DFT results

* SbGaSe2Te (R3m): r2SCAN+D3(BJ) lattice constant a 3.989 Å, lattice constant c 28.71 Å, density 6.007 g/cm³, mean distance to the nearest neighbour 2.753 Å
* MnRbH3 (Pm-3m): PBEsol lattice constant a 3.983 Å, density 3.768 g/cm³, mean distance to the nearest neighbour 2.157 Å